Calculated properties

Calculations on the Mo-Mn compound MoMn (#166) with DFT-PBE (remark: not the ground state) yield a net magnetization of 0.77 μB per atom.
Calculations on Mo₄SSe₇ (#6) (-1.2% [100] uniaxial strain) with GFN1-xTB (tight binding) (remark: doubtful: it relaxed to a cell whose proportions differ from the given one's by over 8%) yield a harmonic mean of the directional hole effective masses of 1.267 m₀, a total energy per atom referenced to zero strain of 1.099 meV per atom and a stress along the uniaxial loading direction (positive for tension) of -1.489 GPa.
Calculations on Si₂GeSb₄ (#11) with PET-MAD-S 1.6 (machine-learned potential) yield a heat of formation of 0.38 eV/atom.
Calculations on the potassium magnesium lanthanum hydride KMgLaH₆ (#156) with vdW-DF-C09 yield a calculated lowest direct bandgap of 2.782 eV.
With DFT-PBEsol, we obtain for the sodium magnesium phosphide NaMgP (#186) (ε_biax = +2.25% in the (0001) plane) a total energy per atom referenced to zero strain of 9.241 meV per atom and a mean in-plane normal stress in the tension-positive convention of 2.505 GPa.
Calculations on InGaPAs (#160) (ε_biax = -0.75% in the (0001) plane) with MACE-MPA-0 (machine-learned potential) yield a total energy per atom referenced to zero strain of 1.218 meV per atom and a mean in-plane normal stress in the tension-positive convention of -1.045 GPa.
Calculations on Rb₂CdSeSO₆ (#166) with DFT-r2SCAN yield a lattice parameter a of 5.673 Å, a length of lattice vector c of 39.27 Å, a theoretical density of 4.465 g/cm3 and a ⟨dNN⟩ of 1.935 Å.
With DFT-PBEsol, we obtain for CdZnSSe (#156) (at a pressure of 6 GPa) a volume strain εV of -7.972 %.
With DFT-PBEsol, we obtain for the mercury zinc sulfide HgZn₃S₄ (#156) a GH of 27.43 GPa, a polycrystalline Young's modulus (Hill) of 72.98 GPa, a C11 of 104.9 GPa, a C12 of 53.18 GPa and a C13 of 47.66 GPa.
With PBE+D3(BJ), we obtain for HfPtS4 (P2/m) (-2.4% biaxial strain in the (100) plane) (remark: without LO-TO splitting) a top zone-centre optical mode of 356 cm⁻¹.
With DFT-PBE, we obtain for CuPt-ordered In2PAs (R3m) a wavenumber of the lowest-lying optical phonon at the Brillouin zone centre (negative if imaginary) of 47.33 cm⁻¹.
With SevenNet-0 (machine-learned potential), we obtain for the Ni-Sn compound Ni₃Sn₄ (#12) (ε_biax = +1.5% in the (001) plane) a total energy per atom referenced to zero strain of 2.372 meV per atom and a mean in-plane normal stress in the tension-positive convention of 1.404 GPa.
With LAK, we obtain for the Fe-Ni compound FeNi₃ (#65) (lattice fixed to that of PdNi₃) a net magnetization of 1.33 μB per atom. When unstrained FeNi3 (Cu3Au type, Pm-3m) is measured, the saturation moment per atom is 1.2 μB (ordered, approximate).
With DFT-HSE06, we obtain for Li₃LaPSb (#156) a calculated lowest direct bandgap of 1.404 eV.
With DFT-PBE, we obtain for HfZrGe₂O₈ (#115) a heat of formation of -2.32 eV/atom.
With DFT-PBEsol, we obtain for BaFCl (P4/nmm) (+2.25% biaxial strain in the (001) plane, other dimensions held) a calculated band-gap energy of 5.33 eV.
Calculations on SbVSe₂Te₂ (#10) (+2% biaxial strain parallel to (100), zero out-of-plane strain) with DFT-PBEsol yield a ⟨dNN⟩ of 2.606 Å, a minimum distance from Se to its nearest neighbors of 2.463 Å and a longest Se–X distance (X = first-shell neighbor) of 2.799 Å.
Calculations on the titanium nickel silicide Ti₃NiSi₄ (#6) (+1.5% [001] uniaxial strain) with DFT-PBE yield a longest Ti–X distance (X = first-shell neighbor) of 3.286 Å and a strain averaged over the two transverse directions of -0.522 %.
Calculations on the indium aluminum oxide InAl₃O₆ (#148) (ordering with R3 symmetry, 12% of pairs unlike) with mBJ yield an effective mass of electrons of 0.48 m₀.
Calculations on the nickel germanide Ni₂Ge (#194) (at a pressure of 10 GPa) with DFT-r2SCAN yield a lattice parameter a of 3.928 Å, a length of lattice vector c of 4.940 Å, a theoretical density of 9.562 g/cm3, a ⟨dNN⟩ of 2.335 Å, a minimum distance from Ni to its nearest neighbors of 2.268 Å and a longest Ni–X distance (X = first-shell neighbor) of 2.582 Å. Experimentally, Ni2Ge (NiAs type, P63/mmc) at ambient pressure has a = 3.95, c = 5.04 Å (composition may deviate from nominal).
Calculations on the hafnium vanadium oxide HfVO₄ (#119) with LAK (remark: doubtful: it includes the strain energy of another functional's geometry) yield an E − E(P21/c) of 33.24 meV per atom.
With PET-OMAD-S (machine-learned potential), we obtain for Ga₃SbBi₂ (#156) a heat of formation of 0.00 eV/atom.
Calculations on the scandium gallium oxide ScGaO₃ (#155) with MACE-MPA-0 (machine-learned potential) yield a GH of 76.40 GPa, a polycrystalline Young's modulus (Hill) of 200.4 GPa, a C11 of 304.9 GPa, a C12 of 140.8 GPa, a C13 of 112.1 GPa and a C33 of 264.6 GPa.
Calculations on YGa2AlN4 (Pm) with DFT-PBEsol yield an effective mass of electrons of 0.19 m₀.